r²SCAN gives Ta2Co3Ga (space group P63/mmc) a N(E_F) with SOC of 0.76 per eV per atom.
r²SCAN predicts that YHfPt6 (space group P4/mmm) has a N(E_F) with SOC of 0.43 per eV per atom and a SOC-corrected cohesive energy of 6.21 eV atom⁻¹.
r²SCAN predicts that MnAu4Zn5 (space group P4/mmm) has a N(E_F) with SOC of 0.24 per eV per atom.
r²SCAN gives RhPt2 (space group I4/mmm) a N(E_F) with SOC of 1.16 per eV per atom and a SOC-corrected cohesive energy of 5.21 eV atom⁻¹.